Simulation summary

At the r2SCAN+rVV10 level, the Pd₂S₃ (001) surface (Pmmn) shows a surface energy of 0.1 J/m².

According to DFT-HSE06, PbS (R-3m) has a computed band gap of 0.5 eV. In the lab, PbS (rock salt) shows a band gap of 0.4 eV (end member of PbS-SrS alloy series).